Computed values

Formula  Symmetry  Method  Bulk modulus B0 [GPa]
half-Heusler YNiSb  -  r2SCAN meta-GGA  98
Ag7 Al2 Ge2 Ni5 Zn2  P4/mmm, tetragonal  r2SCAN meta-GGA  129